First-principles data

| Compound | Case | Functional | Remark | Stable charge across the gap of Si0.75Ge0.25 [e] |
|---|---|---|---|---|
| O vacancy with added 2 H near the interface of HfO2/SiO2 on Si0.75Ge0.25(001) strained to Si | in amorphous SiO<sub>2</sub> on top of Si<sub>0.75</sub>Ge<sub>0.25</sub>(001), 0.1 Å away from their boundary, interface 1 | TASK | one site in one model; shallow levels aren't counted | 0.00 |